When interstitial H near the interface of Al2O3 on In0.5Ga0.5As(110) (0.3 Å into the amorphous Al2O3 from interface 2, the lower (110) face of In0.5Ga0.5As against Al2O3, bonded to 1 As at charge +1, bonded to 1 As at charge -1) is calculated with hybrid DFT (HSE06) (remark: one site in one model; one charge is only metastable; this method missed its lab check; includes rebonding), the ET,vert(0→+1) − EV(In₀.₅Ga₀.₅As) is 0.32 eV, the relaxation energy after the vertical transition from charge 0 to +1 is 0.31 eV and the configuration-coordinate difference ΔQ between the +1 and 0 charge states is 13.0 amu^½ Å.
We ran HSEsol on an Y–Y defect pair (Y(Hf)–Y(Hf)) in tetragonal Hf1 O4 Si1 (I4₁/amd, No. 141) (most stable geometry for each charge state) (remark: not checked against measurements) and found that its (0/−) acceptor level above the valence band is 0.47 eV, its rate of change with pressure of ET − EV for the (0/-1) level is -2 meV/GPa and its ∂(E_CBM − ε(0/-1))/∂P is 24 meV/GPa.
When the reaction Ni(Me-amd)2* → Ni(CH3NC(CH3)NCH2)(Me-amd)* + H* on Ni/Si-terminated NiSi(111) precovered with 3.9 CH3 per nm² (1.54 nm² cell, Me-amd: N,N'-dimethylacetamidinate) is calculated with rev-vdW-DF2 (remark: the layer rearranges into a higher form than its reference, and a lower one may exist), the C-H bond length in the transition state (breaking bond) is 1.60 Å, the magnitude of the imaginary vibrational wavenumber at the saddle point, slab kept rigid is 821 cm-1, the Bader charge on the adsorbate in the transition state (net) is -1.62 e and the zero-point energy correction to the forward activation energy is -0.13 eV.
When nitrogen trapped by the carbon vacancy in orthorhombic C1 Mo2 (Pbcn, No. 60) (nitrogen with 6 Mo in its first coordination shell) is calculated with DFT (r2SCAN) (remark: not checked against measurements; the lowest interstitial has a host atom off its site, which may take a high barrier to reach; in the undisturbed crystal it would dissolve less, bind to vacancies more strongly and perhaps move faster), the Eb of interstitial N to the vacancy (no ZPE, Eb > 0 for attraction) is 2.05 eV and the ZPE-corrected binding energy of interstitial nitrogen to the vacancy (positive for attraction) is 2.05 eV.
We ran RPBE-D3//r2SCAN+rVV10 on atomic N adsorbed on hydroxylated α-Al2O3(0001), with 5.1 terminal OH and 5.1 bridging OH per nm² (coverage 0.73 per nm², reacted: NH (with H from the surface, on Al and O)) (remark: not checked against measurements; other products may be lower) and found that its reactive adsorption energy from the gas (negative if exothermic) is -1.80 eV.
When a substitutional vanadium impurity at the As site in monoclinic As2 Se3 (C2/m, No. 12) (4i site, CN = 6 (Se), mean d = 2.68 Å) is calculated with r2SCAN+rVV10, the μ_V in the PAW sphere at defect charge state q = 0 is 1.94 μ_B, the μ_V in the PAW sphere at defect charge state q = -1 is 2.43 μ_B, the μ_V in the PAW sphere at defect charge state q = -2 is 2.12 μ_B and the μ_V in the PAW sphere at defect charge state q = -3 is 2.39 μ_B.
When the cyclo[CH(SiI₃)CHCHCHCH]* → (Cp)* + SiI₃* step on an Si-terminated ZrSi₂(021) slab in the c < a < b setting is calculated with harmonic transition-state theory on optB88-vdW//rev-vdW-DF2 (remark: the same calculation in rev-vdW-DF2 missed its lab check on barriers), the lg(k_fwd/s⁻¹) at 200 °C is 3.9, the lg(k_fwd/s⁻¹) at 300 °C is 5.7, the lg(k_fwd/s⁻¹) at 400 °C is 7.0, the log₁₀(k_−1/s⁻¹), reverse step, per site with θ = 1 for each reacting adsorbate, T = 300 °C is -0.9 and the log10 of the reactive uptake coefficient per gas-surface collision at T = 300 °C is 0.0.
We ran r2SCAN ΔSCF on an O atom (bonded to 3 Hf at 2.11 to 2.25 Å and 1 Ta at 2.23 Å; 3.8 Å from the defect's centre; 2.2 Å into the monoclinic HfO2(001) from the electrode's outer plane) at an O vacancy (2.1 Å into the monoclinic HfO2(001) from the electrode's outer plane) in a stack of monoclinic HfO₂(001) sandwiched between TaC(001) electrodes (remark: atoms' shifts narrowly missed their lab check; one small model of the interface; the stack has a lower, rebuilt form; atoms move off their sites) and found that its XPS binding-energy shift of O 1s from the same atom's defect-free value is 0.62 eV.
When a surface Zn atom (bonded to 4 O; 1.4 Å below the adsorbate-free surface's top heavy atom) beside intact adsorbed SiMe3(NMe2) on hydroxylated wurtzite ZnO(0001), with 5.6 bridging OH per nm² (coverage 0.92 per nm²) is calculated with r2SCAN ΔSCF on r2SCAN+rVV10 geometries (remark: its lab check passed, but had no case like this; the slab has an unscreened polarization field; the slab's own field lowers the top's lines by roughly 0.2 eV against the substrate's; its calibration, in a metal, may not carry over; a bond of the surface opens), the Zn 2p3/2 binding energy (referenced to the vacuum level of the adsorbate-free surface, calibrated to one measured line) is 1024.69 eV.
We ran rev-vdW-DF2 on the reaction SiH4* + Cl* → SiH3* + HCl* on Ru/Si-terminated CsCl-type RuSi(110) precovered with 7.2 Cl per nm² (0.97 nm² of surface per periodic cell) (remark: not checked against measurements; the surface itself rearranges; the layer rearranges into a higher form than its reference, and a lower one may exist; an adsorbed state may be short-lived) and found that its reaction energy with each species adsorbed separately is 0.17 eV.
We ran ωB97M-V//ωB97X-D3(BJ) on the gas-phase oxidative addition Mo(EtCp)2 + CH4 → MoH(EtCp)2(CH3) (remark: this method missed its lab check on transition metals' reaction enthalpies) and found that its ΔH_rxn at 298 K is -10.7 kJ mol⁻¹, its Gibbs free energy of reaction at 100 °C and 1 bar is 52.8 kJ mol⁻¹, its Gibbs free energy of reaction at 200 °C and 1 bar is 69.5 kJ mol⁻¹, its Gibbs free energy of reaction at 300 °C and 1 bar is 86.0 kJ mol⁻¹ and its Gibbs free energy of reaction at 400 °C and 1 bar is 102.2 kJ mol⁻¹.
We ran DFT (r2SCAN) on a Ga atom (bonded to 4 O; 3.60 Å from the defect) at an O vacancy holding one H (charge +1; as H on metal; the missing O was bonded to 2 Ga and 1 Zn; nearest metals Ga at 1.8 Å, Zn at 2.0 Å, Ga at 3.1 Å, Ga at 3.5 Å and Zn at 3.6 Å) in Ga-Zn-O in the amorphous phase (Ga:Zn at. ratio 1:1) (remark: not checked against measurements; a learned potential made the glass; without the cell's charged background, about 0.2 eV higher per unit of positive charge; with the core hole its sign may differ) and found that its initial-state ΔBE(Ga 1s) vs. the Ga mean in the defect-free film is 0.47 eV and its Ga 1s BE shift (initial state only, same atom, defective minus pristine) is -0.05 eV.
We ran LAK on r2SCAN geometries on an In atom (with a share of the trapped electrons; neighbours O at 2.19, 2.21, 2.24 and 2.36 Å; H at 2.32 Å; nearest metal In at 2.88 Å; 2.06 Å from the defect) at an O vacancy holding one H (charge -1; as H on metal; the missing O was bonded to 2 In and 1 Zn; nearest metals Zn at 1.9 Å, In at 2.1 Å, In at 2.2 Å, Zn at 2.6 Å and Zn at 2.9 Å) in In-Zn-O in the amorphous phase (In:Zn at. ratio 1:3) (remark: such values missed their lab check, which had only other elements; a learned potential made the glass; it may ionize in a larger cell; metals trap two of the electrons, and in HSE06 such forms are almost never as stable as charge +1) and found that its ¹¹⁵In C_Q is 239 MHz and its EFG asymmetry parameter η is 0.34.
We ran PW6B95-D3(BJ)//ωB97X-D3(BJ) on the reactant complex of the gas-phase ligand exchange PtH(CH3)2Cp + BH3 → PtH2(CH3)Cp + BH2CH3 (2S+1 = 1) (remark: not checked against measurements) and found that its enthalpy change from the free reactants at 298 K is -46.0 kJ mol⁻¹.
When Ga on Zn's site next to W on In's site in InGaZnO4 (P2/m) (with its cations ordered, on the In site with 6 O neighbours at a mean 2.19 Å, net spin 1 μB at charge +3 and 2 μB at charge +2) is calculated with DFT (r2SCAN) (remark: the pair isn't bound at some charges; such barriers missed their lab check, and real ones can be far lower), the classical activation energy for hole capture at charge +2, from the CC diagram is 0.14 eV.
When the reaction Al* + en(g) → Al(en)* (en = ethylenediamine) at the added Al atom (originally bonded to 5 F) on defective α-AlF₃(01-12) surface with one AlF₃ added as an ad-unit (simulation cell with a 1.92 nm² cross-section parallel to the surface) is calculated with r2SCAN+rVV10 (remark: not checked against measurements), the energy change on ligand uptake is -3.01 eV.
When a substitutional Cr impurity at the Si site in zincblende SiGe (an ordered alloy, charge -1, spin 3/2, about C3v symmetry, nucleus: Cr with 4 Ge at 2.45 to 2.46 Å, part of the defect and with the most spin) is calculated with hybrid DFT (HSE06) (remark: transition-metal guests' couplings missed their lab check; may be spin-contaminated; the orbital term is left out, and may be large), the isotropic ⁵³Cr hyperfine coupling constant is 10.8 MHz and the chromium-53 anisotropic hyperfine coupling T (A∥ = a_iso + 2T) is -3.90 MHz.
We ran DFT (r2SCAN) on an O atom (bonded to 4 In at 2.11 to 2.24 Å) (the higher in coupling of 2 such) in In-Zn-O in the amorphous phase (In:Zn at. ratio 2:1) (undefected host, quenched structure no. 7) (remark: such values missed their lab check; a learned potential made the glass) and found that its ¹⁷O quadrupole coupling C_Q (eQV_zz/h) is 3.45 MHz and its EFG asymmetry parameter η is 0.26.
We ran HISS on interstitial O close to the interface of Al₂O₃ on the Ga-terminated (001) surface of GaAs (0.7 Å into the GaAs from interface 2, the lower cation-terminated (001) face of GaAs against Al2O3, bonded to 4 Al at charge 0, bonded to 2 Al at charge -2, Fermi level at the VBM of GaAs, against O2 molecules) (remark: one site in one model; its depth differs with its charge; not checked against measurements) and found that its ΔEf, charge state -2 is 0.13 eV.
We ran RPBE on intergranular diffusion of O in fcc Cu along the (321)[-111] symmetric tilt CSL boundary (Σ7) (remark: the same calculation in r2SCAN missed its lab check) and found that its diffusion activation energy along [-111], including any defect formation is 0.49 eV, its diffusion activation energy along [1-45], including any defect formation is 0.49 eV, its minimum activation energy over directions, referenced to bulk diffusion is 0.03 eV and its Qgb,min − Q_bulk + E_seg is -0.75 eV.
When an N atom (in C8H21N3Ta; bonded to 2 C and Ta) of the adsorbed product of the step N-Ta(NtBu)(NEt2)2* + NH3 → N-Ta(NtBu)(NH2)(NEt2)* + HNEt2 (earlier: Ta(NtBu)(NEt2)3 binds at N-H and loses NEt2 as HNEt2) on β-Si₃N₄(0001) surface with 6.0 NH₂ and 6.0 NH groups per nm² (adsorbate coverage of 0.67 per nm²) is calculated with HSE06 ΔSCF on r2SCAN+rVV10 geometries (remark: its lab check passed, but had no case like this; the product may have lower forms), the N 1s binding energy (referenced to the vacuum level of the adsorbate-free surface, calibrated to one measured line) is 402.21 eV and the N 1s core-level shift with respect to the substrate line is 1.77 eV.
We ran hybrid DFT (HSE06) on a Si atom (bonded to 1 O at 1.64 Å and 2 Si at 2.33 Å; 0.0 Å from the defect's centre; 1.3 Å into the Si from the interface) at a Si dangling bond (backed by two Si and one O) (charge 0; spin moment 1 μB; 1.3 Å into the Si from the interface) in a stack of SiO2 on Si(001) (remark: one small model of the interface) and found that its ground-state IAO charge of Si is 0.54 e.
We ran transition-state theory on r2SCAN+rVV10 on the reaction Si-O + H2 → Si-H + H-O of one molecule with one Si-O bond in amorphous MgSiO3 (at one 1.62 Å bond picked for a low product, with the attacked Si bonded to 4 O, and the leaving O to 1 Si and 2 Mg at angles of 91° and 170° to the bond) (remark: not checked against measurements; a learned potential made the glass; other bonds change too; may be several orders of magnitude too high; the search is unsure in glasses with a metal; no tunnelling or back reaction) and found that its log10 per-bond rate (s⁻¹, equilibrated with 1 bar of gas, 25 °C) is -37.7.
When the gas-phase ligand exchange Rh(EtCp)(CO)2 + AlH3 → RhH(CO)2 + AlH2(EtCp) is calculated with ωB97M-V//ωB97X-D3(BJ) (remark: not checked against measurements), the enthalpy of the singlet transition state for step 2 of 2 relative to the separated reactants at 298 K is -36.4 kJ mol⁻¹.